[HSE06] Cr3 Lu6 O40 Th11 (P4̄2m, #111): calculated E_g (direct) = 3.52 eV
[HSE06] RbLaCu4O8 (Pban): calculated E_g (direct) = 2.58 eV, mass density = 4.83 g/cm^3, energy relative to competing phases = 113 meV/atom
[r²SCAN+U] Cu1 K1 O2 (P4/mbm, #127): calculated E_g (direct) = 1.95 eV
[HSE06] Bi1 La2 Na1 Se1 Te1 (P3̄m1, #164): calculated E_g (direct) = 1.34 eV
[HSE06] Cs1 Nd1 S2 (P6₃/mmc, #194) (remark: 4f levels left out): calculated E_g (direct) = 3.50 eV, calculated SOC-corrected band gap = 3.02 eV
[r2SCAN] Ir4 Sb9 Sn3 Y1 (P1, #1): calculated E_g (direct) = 0.55 eV
[HSE06] Ga2 N4 Sn1 Zn1 (I4̄, #82): calculated E_g (direct) = 1.95 eV
[HSE06] Cd3 O2 S1 (Cc, #9): calculated E_g (direct) = 1.15 eV, calculated SOC-corrected band gap = 1.15 eV, mass density = 5.90 g/cm^3, energy relative to competing phases = 52 meV/atom